According to PBE+U, Cs2Bi2Ni2O7 in P-3m1 has a largest on-site spin moment of 2.040 μB.
At the DFT (r2SCAN) level, Li3Fe3MnO8 in R-3m shows a largest on-site spin moment of 4.110 μB.
At the hybrid DFT (HSE06) level, a freestanding sheet of H2FeO2 shows a largest on-site spin moment of 3.509 μB.
At the DFT (PBEsol) level, Li4RuIrO6 in C2, No. 5 shows a largest on-site spin moment of 1.609 μB.
At the PBE+U level, Mn2Nb2VO8 in C2/c, No. 15 shows a largest on-site spin moment of 4.570 μB.
According to hybrid DFT (HSE06), BiRuO3 in R3m, No. 160 has a largest on-site spin moment of 0.789 μB.
According to DFT (r2SCAN), MgCoBO4 in Ccc2, No. 37 has a largest on-site spin moment of 2.830 μB.
At the DFT (PBE) level, Sc3Ni9Ga4 in Pm-3m, No. 221 shows a largest on-site spin moment of 0.000 μB.
According to DFT (PBE), RhNi2Au2B2 in Pbam, No. 55 has a largest on-site spin moment of 0.000 μB.
According to revPBE, NiCoIn in P6_3/mmc, No. 194 (under 16 GPa) (remark: doubtful) has a largest on-site spin moment of 0.441 μB.
At the PBE+U level, BaSr2Ni6O12 in P-6, No. 174 shows a largest on-site spin moment of 1.570 μB.
At the DFT (r2SCAN) level, CoCr2O4 (cobalt chromite) in F-43m, No. 216 shows a largest on-site spin moment of 2.888 μB.
At the DFT (PBEsol) level, MnZnSe2 in C2/m, No. 12 (ε_biax = +2% in the (001) plane, all other strains zero) shows a largest on-site spin moment of 4.041 μB, an elastic strain energy of 7.230 meV/atom and an average in-plane stress (σxx + σyy)/2 (tensile > 0) of 3.293 GPa.
According to DFT (r2SCAN), YCr3ZnO8 in P3m1, No. 156 has a largest on-site spin moment of 2.510 μB.
At the DFT (PBEsol) level, a freestanding sheet of CrPS4 (chromium thiophosphate) (both in-plane lattice constants changed by +1%) shows a largest on-site spin moment of 2.619 μB, an elastic strain energy of 1.097 meV/atom and an average in-plane stress σ2D (+ tensile, − compressive) of 0.700 N/m.
According to DFT (PBE), Mg2LuLaFe2 in Pnma, No. 62 has a largest on-site spin moment of 2.030 μB.